First-principles data

InGaZnO4 (amorphous), Zn atom (bonded to 5 O; 3.30 Å from the defect) at interstitial H (charge +1; as a hydroxyl; nearest metals Zn at 2.2 Å, In at 2.5 Å, In at 2.6 Å, Ga at 2.6 Å and In at 2.7 Å) / DFT-r2SCAN (remark: such values missed their lab check; a learned potential made the glass) / QCC C_Q for Zn-67: -22.4 MHz / EFG asymmetry parameter η: 0.33